Calculated properties

(3-aminopropyl)triethoxysilane adsorbed on amorphous SiO2 with 2.1 OSiMe3 and 2.1 OH per nm², coverage 0.69 per nm², intact
functional: rev-vdW-DF2//r²SCAN+rVV10
remark: not checked against measurements; distant slab atoms move, so it may depend on the cell's size; one small patch, and a learned potential made the glass; the surface is metastable, as it has a lower form
E_ad (negative values indicate attraction to the surface): -1.16 eV

copper (Cu) (space group Fm-3m), V_Cu at the maximum of the generalized stacking fault energy curve for 1/2[1-10] slip on (110)
functional: r2SCAN meta-GGA
remark: not checked against measurements
ΔE_seg (site adjacent to the fault plane, nearest position, negative = segregation favored): -0.925 eV

fluorinated monoclinic HfO2(-111), with 18.3 F per nm², ligand transfer F* + AlCl(CH3)2 → CH3* + AlFCl(CH3), which hands CH3 to a top Hf atom (originally bonded to 5 F and 3 O; already with 1 CH3 in place of as many F), 1.31 nm² cell
functional: r²SCAN+rVV10
remark: not checked against measurements; the starting surface has a lower form; the surface is metastable, as it has a lower form
initial-state adsorption energy E_ads (negative values indicate binding): -1.52 eV
reaction energy from the separated reactants to the separated products, in the surface's lowest form found: 0.82 eV

clean Si(001)-2×1, reaction SiCl2(g) → SiCl2* (addition to dangling bonds; the Si atom bridges the two sites) at the two atoms of one dimer (bare Ge and bare Ge), 2.36 nm² cell
functional: r²SCAN+rVV10
d(Si–Ge) in the product (shorter of the two new bonds): 2.35 Å
Si–Ge bond distance in the final state (FS) for the longer of the two new bonds: 2.35 Å

gaseous RhOI, name: iodooxorhodium
functional: PBE0-D3(BJ)//ωB97X-D3(BJ)
remark: the singlet is spin-contaminated, so the true gap is probably about twice this
electronic energy of the singlet state with respect to the triplet state: 0.26 eV

bare Ru(0001), bis(cyclopentadienyl)dimethylhafnium adsorbed on a full inhibitor layer of pyridine (bound by pyridine → pyridine*; 2.5 per nm²), less one molecule per cell,, 1.57 nm² cell
functional: transition-state theory on r²SCAN+rVV10
remark: not checked against measurements; with estimated vibrations
activation energy of non-dissociative desorption at 250 °C (Arrhenius): 1.82 eV
lg(A/s⁻¹) for desorption of the undissociated molecule, T = 250 °C: 20.3
log10 of the rate constant for non-dissociative desorption in s⁻¹ at 150 °C: -1.4
log10 of the rate constant for non-dissociative desorption in s⁻¹ at 250 °C: 2.8
log10 of the rate constant for non-dissociative desorption in s⁻¹ at 350 °C: 5.6

aluminum nitride (AlN), complex of substitutional carbon on the nitrogen site and a nitrogen monovacancy, charge +1, spin 1/2, about Cs symmetry, nucleus: Al with 3 N at 1.90 to 1.92 Å and 1 C at 1.99 Å, 5.98 Å from the atom with the most spin
functional: r²SCAN on HSE06 geometries
quadrupole coupling constant C_Q(²⁷Al): 1.96 MHz
integrated spin magnetization in the atom's Voronoi volume: 0.021 electrons

CHOH_ads → CH_ads + OH_ads on Mo2N(001) (β phase, Mo/N surface termination)
functional: harmonic transition-state theory on optB88-vdW//rev-vdW-DF2
remark: the same calculation in rev-vdW-DF2 missed its lab check on barriers; the program warned about an electronic state; the saddle has no imaginary mode on a rigid slab
lg(k_fwd/s⁻¹) at 200 °C: 10.7
lg(k_fwd/s⁻¹) at 300 °C: 11.1
lg(k_fwd/s⁻¹) at 400 °C: 11.4

low-density non-crystalline InGaZnO4 (mass density 5.24 g/cm³), Zn atom (bonded to 4 O; 3.88 Å from the defect) at interstitial H (charge -1; as H on metal; nearest metals Zn at 1.6 Å, Zn at 1.8 Å, Zn at 3.3 Å, Ga at 3.4 Å and Ga at 3.7 Å)
functional: r2SCAN meta-GGA
remark: not checked against measurements; a learned potential made the glass; usually not the lowest form at this charge; without the cell's charged background, about 0.2 eV higher per unit of positive charge; with the core hole its sign may differ
initial-state Zn 1s binding energy relative to the average for zinc in the defect-free film: -0.34 eV
Zn 1s BE shift (initial state only, same atom, defective minus pristine): 0.04 eV

CCCCC adsorbed on Mo(110)
functional: RPBE//rev-vdW-DF2
remark: the same calculation in rev-vdW-DF2 missed its lab check
formation energy referenced to gas-phase CH4 and H2: 7.25 eV

gas-phase reaction PbEt2 → PbHEt + C2H4
functional: CCSD(T)//PBE0-D3(BJ)
remark: not checked against measurements
heat of reaction at 298 K (ΔH, negative if exothermic): 101.0 kJ/mol

Al(CH3CH(CH2)CH3)3Br(ads) on aluminum/scandium-terminated Al3Sc(111)
functional: rev-vdW-DF2
q_ads (Bader): -0.95 e
ΔΦ (after minus before adsorption) at one adsorbate per 2.03 nm²: -0.19 eV
maximum harmonic vibrational wavenumber of the adsorbate: 3004 cm^-1

gaseous TaF5(NHMe2)⁻, doublet, anion of: (dimethylamine)pentafluorotantalum
functional: ωB97X-D3(BJ)
widest F–Ta–N angle: 179 deg

single gas-phase pair of neutral Ne and Ru atoms, lowest potential curve found, separated-atom asymptote set to zero
functional: scalar-relativistic r²SCAN
remark: not checked against measurements
pair potential V(r) at r = 0.2 Å: 8281.9 eV
pair potential V(r) at r = 0.25 Å: 5121.4 eV
pair potential V(r) at r = 0.3 Å: 3333.2 eV
pair potential V(r) at r = 0.35 Å: 2280.5 eV
pair potential V(r) at r = 0.4 Å: 1628.5 eV
pair potential V(r) at r = 0.45 Å: 1194.4 eV

dissociative electron capture by gaseous Ti(SH)3 to form the Ti(SH)2⁻ anion and neutral SH
functional: B2GP-PLYP-D3(BJ)//ωB97X-D3(BJ)
remark: not checked against measurements; a ground state's spin is unsure; spin-contaminated
0 K thermochemical threshold energy: 2.26 eV

hydrogenated a-C containing 36 atom % H (C96H54 supercell), one NH3 molecule, most favorable site in one cell, center to nearest glass atom 2.67 Å before insertion, shortest contact after insertion 2.36 Å for H–H, no thermal motion
functional: r²SCAN+rVV10
remark: the glass is a bond-switching model; for the intact gas, which may also react with the glass
sum of the net Bader charges of the molecule's atoms: 0.01 e
largest bond distance within the molecule: 1.021 Å
largest single-atom displacement of the glass network: 0.03 Å
ΔE_strain of the amorphous host: 0.00 eV

one Ir atom on free-standing monolayer 1T-PtS2 with two S vacancies, one in each face and as close as they can be
functional: HSE06+rVV10 on r²SCAN+rVV10 geometries
remark: the same calculation in r2SCAN+rVV10 missed its lab check; the empty opening is metastable; a lower state that displaces an atom of the sheet isn't counted
depth of the deepest binding site below the free-atom energy (positive if bound): 5.53 eV
energy at the most stable site relative to an adatom on the pristine sheet: -2.42 eV

HZO (HfZrO4) (space group P-1), tungsten interstitial defect, alloy with ordered site occupancies
functional: HSE06 hybrid DFT
nearest-neighbour W–O distance, charge state 0: 2.10 Å

diamond cubic Si (space group Fd-3m), interstitial Sc, charge +2, spin 1/2, about C3v symmetry, nucleus: Si with 4 Si at 2.33 to 2.48 Å and 1 Sc at 2.49 Å, 2.49 Å from the atom with the most spin
functional: PBEsol on HSE06 geometries
integrated spin magnetization in the atom's Voronoi volume: 0.026 electrons

surface vacancy V_Al on Al-terminated Al3Ta(101) (D0_22 structure), bulk-terminated, minimum-surface-energy termination
functional: GGA-PBEsol
remark: not checked against measurements; this ideal face wouldn't be stable in equilibrium
ΔE_f^eff vs. stoichiometric bulk at 300 °C: 0.34 eV

interstitial B at the metastable form of the coincidence interface of IrAl(110) with O-terminated α-quartz SiO2(0001), one solute atom per 1.27 nm², matched at 10:6 surface cells, rotated by 0°, SiO2 strained by 1.4% and -0.6%
functional: r2SCAN meta-GGA
remark: this method missed its lab check; an idealized interface, with no sites tried inside the SiO2; the partner has distorted; the clean interface may be only metastable; the host has moments that may be an artifact; the conductor would break within itself first; the fracture surfaces are metastable; the bare oxygen-rich face may have a lower form
ΔW_sep per solute atom (Rice-Wang), solute on the IrAl fracture surface, negative for embrittlement: 0.22 eV
change in work of separation per unit area, solute on the IrAl fracture surface: 0.03 J/m^2

(0001) face of beta-Si3N4 carrying 6.0 NH2 sites and 6.0 NH sites per nm², band of the scissor of NH2 bonded to two Si (one mode per cell) at the reacting site after the step N-MoCl4* + NH3 → N-MoCl3(NH2)* + HCl (earlier: MoCl5 binds at N-H and loses Cl as HCl; one surface proton had also moved), 1.5 nm² supercell
functional: r²SCAN+rVV10
remark: such values missed their lab check in r2SCAN+rVV10; the product may have lower forms
harmonic frequency: 1591 cm^-1
ω_harm (D in place of H): 1159 cm^-1

gaseous SnMeF3
functional: PBE0-D3(BJ)
R(Sn-C), central atom-ligand: 2.104 Å
R(Sn-F), central atom-ligand: 1.900 Å
intrinsic atomic orbital partial charge on the central tin: 1.97 e
Bader partial charge on the Sn centre: 2.37 e

gas-phase oxidative addition Ru(CH3)Cp(CO) + NH3 → RuH(CH3)(NH2)Cp(CO)
functional: ωB97X-D3(BJ)
activation entropy ΔS‡ at 298 K and 1 bar for the singlet pathway from isolated reactants: -163.6 J/(mol K)
zero-point energy correction to the activation enthalpy from separated reactants (singlet pathway): 3.1 kJ/mol